Calculated properties

At the PBEsol level, a (010)-oriented orthorhombic TaCrO$_4$ surface (space group Cmmm) (thickness t = 6.6 Å) (remark: doubtful: differences from other cells or methods may come from unequal k-meshes, smearings or other settings) shows a max. atomic spin moment m$_s$ of 2.266 μ_B. At the LDA level, a neutral O monovacancy (next to 1 Mo and 1 Ti) in tetragonal MoTiBa$_2$O$_6$ (space group P4/mmm) (simulation box of 30 atoms) shows a density of states within about 0.4 eV of the Fermi energy of 0.288 states/eV per atom. At the PBEsol level, the neutral Li interstitial in 2H-InCuO$_2$ (space group P6$_3$/mmc) (32-atom supercell, elemental reference states) shows a formation energy E$_f$ of -0.52 eV. At the r²SCAN level, S replacing F in cubic CaF$_2$ (1 of 32 replaced) shows a substitutional energy of 7.62 eV. At the HSE06 level, a 2D slab of hexagonal HfS$_2$ (space group P6$_3$mc) (layer count 4) (remark: doubtful) shows an E$_{vac}$ − E$_{VBM}$ of 6.82 eV. At the PBE level, a neutral Ga vacancy (site 1 of 2) in Ga2AlAs3 (space group Cm) (under -1.6% of biaxial strain in the (10-10) plane ({211} on the underlying cubic axes), 24-atom cell) shows an average nearest-neighbor outward relaxation at the defect site of -0.202 Å and a maximum host-atom displacement of 0.304 Å. According to PBEsol, monoclinic VTiSi$_4$ (space group P2$_1$/m) has a density of states within about 0.4 eV of the Fermi energy of 0.503 states/eV per atom. At the PBEsol level, Ga replacing C in tetragonal Ge$_5$C (space group I-4m2) (1 of 5 replaced) shows a substitutional energy of -3.05 eV. At the PBEsol level, a neutral Hf monovacancy (site 1 of 2) in rhombohedral WHf$_4$C$_5$ (space group R-3m) (simulation box of 30 atoms) shows a density of states within about 0.4 eV of the Fermi energy of 0.281 states/eV per atom. At the PBE+D3(BJ) level, a (11-20)-oriented trigonal ordered In$_{0.5}$Al$_{0.5}$N surface (space group P3m1) (thickness t = 8.3 Å) shows an E$_{vac}$ − E$_{VBM}$ of 5.29 eV. According to PBE, a (10-10)-oriented trigonal Ti$_3$CN$_2$ surface (space group P-3m1) (thickness t = 10.5 Å) has a surface energy per unit area of 2.94 J/m². According to vdW-DF-C09, Zn replacing Al (site 2 of 3) in monoclinic ordered Ga$_{0.4}$Al$_{0.6}$P$_{0.8}$As$_{0.2}$ (space group Cm) (1 of 9 replaced) (remark: doubtful: it includes the strain energy of another functional's geometry) has a substitutional energy of 1.42 eV. According to PW91, Fe replacing Al in cubic Al$_4$RhCo$_3$ (space group Im-3m) (1 of 16 replaced) (remark: doubtful: it includes the strain energy of another functional's geometry) has a substitutional energy of 1.40 eV. At the r2SCANh level, W2Mo2SSe7 (space group Cm) shows a calculated largest spacing between adjacent energy levels near the Fermi level of 1.339 eV and a calculated energy of the lowest unoccupied state relative to the highest occupied state of 1.339 eV. According to WC, a (110)-oriented orthorhombic NiPd$_2$Co surface (space group Pmm2) (thickness t = 4.3 Å) (remark: doubtful: it includes the strain energy of another functional's geometry) has a surface energy per unit area of 2.01 J/m². At the MACE-MPA-0 (machine-learned potential) level, orthorhombic W$_3$Nb$_2$ (space group Fmmm) shows a bulk elastic modulus of 294 GPa.